* CaRhIrAs2 (I-4m2): r2SCAN 450 nm reflectance 41 %, 550 nm reflectance 43 %, 633 nm reflectance 48 %, 650 nm reflectance 48 %
* CuRhNiBa (No. 160): r2SCAN 450 nm reflectance 54 %, 550 nm reflectance 55 %, 633 nm reflectance 55 %, 650 nm reflectance 56 %
* ScLa4Sb5 (No. 139): r2SCAN+rVV10 450 nm reflectance 38 %, 550 nm reflectance 39 %, 633 nm reflectance 39 %, 650 nm reflectance 39 %
* Ag2Pt2La (No. 139): r2SCAN 450 nm reflectance 43 %, 550 nm reflectance 50 %, 633 nm reflectance 50 %, 650 nm reflectance 50 %
* Au3K2 (No. 71): r2SCAN 450 nm reflectance 47 %, 550 nm reflectance 48 %, 633 nm reflectance 41 %, 650 nm reflectance 39 %
* GaInSr2N (No. 11): r2SCAN+rVV10 450 nm reflectance 43 %, 550 nm reflectance 39 %, 633 nm reflectance 42 %, 650 nm reflectance 43 %
* ZnAg3Ca2 (No. 69): r2SCAN 450 nm reflectance 76 %, 550 nm reflectance 73 %, 633 nm reflectance 69 %, 650 nm reflectance 67 %
* CaLa4P5 (Immm): r2SCAN+rVV10 450 nm reflectance 26 %, 550 nm reflectance 27 %, 633 nm reflectance 26 %, 650 nm reflectance 27 %
* ZrY2Te4 (No. 12): r2SCAN+rVV10 450 nm reflectance 33 %, 550 nm reflectance 30 %, 633 nm reflectance 33 %, 650 nm reflectance 33 %
* Ga3AuY3Ge2 (No. 189): r2SCAN 450 nm reflectance 60 %, 550 nm reflectance 52 %, 633 nm reflectance 52 %, 650 nm reflectance 52 %
* FeCo5 (P-3m1): r2SCAN 450 nm reflectance 53 %, 550 nm reflectance 49 %, 633 nm reflectance 51 %, 650 nm reflectance 52 %
* Ir2Al8Si (C2/m): r2SCAN 450 nm reflectance 58 %, 550 nm reflectance 54 %, 633 nm reflectance 51 %, 650 nm reflectance 51 %
* In4Ni2Mg (No. 166): r2SCAN 450 nm reflectance 63 %, 550 nm reflectance 54 %, 633 nm reflectance 58 %, 650 nm reflectance 61 %
* alpha-Al8Cr5: r2SCAN 450 nm reflectance 54 %, 550 nm reflectance 55 %, 633 nm reflectance 55 %, 650 nm reflectance 55 %
* Y2TiIr4P3 (P-4m2): r2SCAN 450 nm reflectance 46 %, 550 nm reflectance 43 %, 633 nm reflectance 39 %, 650 nm reflectance 39 %
* Ca2AuSi3 (Fmmm): r2SCAN 450 nm reflectance 48 %, 550 nm reflectance 43 %, 633 nm reflectance 39 %, 650 nm reflectance 38 %
* Rh2PdTe6 (No. 12): r2SCAN+rVV10 450 nm reflectance 56 %, 550 nm reflectance 57 %, 633 nm reflectance 53 %, 650 nm reflectance 53 %
* Ti6BAs2 (No. 189): r2SCAN 450 nm reflectance 42 %, 550 nm reflectance 50 %, 633 nm reflectance 59 %, 650 nm reflectance 59 %
* Y2MgIn (P4/mmm): r2SCAN 450 nm reflectance 52 %, 550 nm reflectance 55 %, 633 nm reflectance 58 %, 650 nm reflectance 58 %
* SrYRh2In4 (Amm2): r2SCAN 450 nm reflectance 50 %, 550 nm reflectance 46 %, 633 nm reflectance 52 %, 650 nm reflectance 52 %
* RuYGe (No. 62): r2SCAN 450 nm reflectance 46 %, 550 nm reflectance 45 %, 633 nm reflectance 47 %, 650 nm reflectance 49 %
* CaNi2Al3 (P6/mmm): r2SCAN 450 nm reflectance 49 %, 550 nm reflectance 44 %, 633 nm reflectance 47 %, 650 nm reflectance 47 %
* Ir3CaSi2 (No. 74): r2SCAN 450 nm reflectance 45 %, 550 nm reflectance 37 %, 633 nm reflectance 48 %, 650 nm reflectance 50 %
* Sn2Ti6Sb (No. 189): r2SCAN 450 nm reflectance 50 %, 550 nm reflectance 45 %, 633 nm reflectance 48 %, 650 nm reflectance 51 %
* Y2Ni3CuGa4 (P-4m2): r2SCAN 450 nm reflectance 47 %, 550 nm reflectance 55 %, 633 nm reflectance 64 %, 650 nm reflectance 64 %
* Bi2Rh3S2 (No. 12): r2SCAN 450 nm reflectance 48 %, 550 nm reflectance 51 %, 633 nm reflectance 52 %, 650 nm reflectance 52 %
* GaInNi2 (No. 123): r2SCAN 450 nm reflectance 39 %, 550 nm reflectance 49 %, 633 nm reflectance 48 %, 650 nm reflectance 47 %
* ZnAs4 (No. 14): r2SCAN 450 nm reflectance 44 %, 550 nm reflectance 45 %, 633 nm reflectance 45 %, 650 nm reflectance 44 %
* AuCuCa (No. 12): r2SCAN 450 nm reflectance 53 %, 550 nm reflectance 63 %, 633 nm reflectance 59 %, 650 nm reflectance 58 %
* GaY4CSb (No. 63): r2SCAN 450 nm reflectance 39 %, 550 nm reflectance 40 %, 633 nm reflectance 44 %, 650 nm reflectance 44 %
* ScAu2Si (Cmcm): r2SCAN 450 nm reflectance 51 %, 550 nm reflectance 51 %, 633 nm reflectance 52 %, 650 nm reflectance 52 %
* SnTi2 (No. 194): r2SCAN 450 nm reflectance 45 %, 550 nm reflectance 52 %, 633 nm reflectance 52 %, 650 nm reflectance 50 %